Simulation summary

[r²SCAN molecular dynamics] initially bare TiN(100), then modified (N replaced by 2 O: 2.8 per nm²), recoil ejection of TiO from the surface, kick along the outward normal to the group TiO as a whole, which has 3 Ti-N and 2 Ti-O bonds to the surface and whose Ti lies 1.64 Å below the highest atom, 0.71 nm² cell at 0 K (remark: not checked against measurements): estimated outward kinetic energy Ek retained by TiO after ejection by a recoil of 6.981 eV = 0.29 eV, estimated outward kinetic energy Ek retained by TiO after ejection by a recoil of 9.984 eV = 3.17 eV